| Compound | Space group | Theory | Calculated E_g (G0W0, no excitonic correction) [eV] |
|---|---|---|---|
| Ca₃AlTi₂Si₃O₁₄F | P1̄ | G0W0@r2SCAN, before the exciton | 5.62 |